MnNi6Zn [P4/mmm] by r2SCAN, from the Fermi surface -> directionally averaged Drude plasma energy 5.52 eV
NbCuAl [Amm2] by r2SCAN, from the Fermi surface -> directionally averaged Drude plasma energy 2.29 eV
VIr2 [#141] by r2SCAN, from the Fermi surface -> directionally averaged Drude plasma energy 4.01 eV
Cu5S4 [#121] by r2SCAN, from the Fermi surface -> directionally averaged Drude plasma energy 3.95 eV
ThFe3Al2 [#191] by r2SCAN, from the Fermi surface -> directionally averaged Drude plasma energy 3.03 eV
CaYAl4 [F-43m] by r2SCAN, from the Fermi surface -> directionally averaged Drude plasma energy 4.34 eV
Ni6GaSi [#123] by r2SCAN, from the Fermi surface -> directionally averaged Drude plasma energy 2.65 eV
Mg2Ir5GeB2 [#127] by r2SCAN, from the Fermi surface -> directionally averaged Drude plasma energy 3.84 eV
Co2HfGa [#225] by r2SCAN, from the Fermi surface -> directionally averaged Drude plasma energy 3.87 eV
FeCo2 [I4/mmm] by r2SCAN, from the Fermi surface -> directionally averaged Drude plasma energy 7.21 eV
Mo5Ge3 [#140] by r2SCAN, from the Fermi surface -> directionally averaged Drude plasma energy 3.11 eV
LaFeAl4 [#51] by r2SCAN, from the Fermi surface -> directionally averaged Drude plasma energy 1.77 eV